[DFT-LDA] Sn4Se3Te, isolated sheet, +0.75% in-plane biaxial strain: ionisation energy = 4.72 eV
[LAK] GaB3N2P2, isolated sheet, +2% in-plane uniaxial strain perpendicular to the shortest lattice vector (remark: doubtful): ionisation energy = 5.32 eV